Simulation summary

At the r²SCAN+rVV10 level, Br6 Li1 Tc1 Tl1 (P3̄1c) shows a volume per atom of 31 Å³/atom.
At the DFT (r2SCAN) level, Ca3Ni6PdB2 (R-3m) shows an intensity reflection coefficient at 450 nm of 51 %, an intensity reflection coefficient at 550 nm of 52 %, an intensity reflection coefficient at 633 nm of 55 % and an intensity reflection coefficient at 650 nm of 57 %.
According to DFT (r2SCAN), Cu2 In1 Mn1 S4 (I4̄2m) has an electric field gradient Vzz at Cu of -0.35 ×10²¹ V/m², a ηQ(Cu) of 0.00, an abs(CQ) for Cu of 1.84 MHz, a maximum copper nuclear quadrupole resonance (NQR) frequency of 0.918 MHz, an electric field gradient Vzz at Mn of -0.59 ×10²¹ V/m² and a ηQ(Mn) of 0.00.
At the DFT (r2SCAN) level, Cu6 La4 Mn1 S10 (P1̄) shows a La 5d orbital occupancy per atom of 1.8, a La 4f orbital occupancy per atom of 0.2, an occupied La 4f band centre relative to the VBM of -1.93 eV, a Cu 3d orbital occupancy per atom of 9.7, an occupied Cu 3d band centre relative to the VBM of -2.04 eV and a Mn 3d orbital occupancy per atom of 5.3.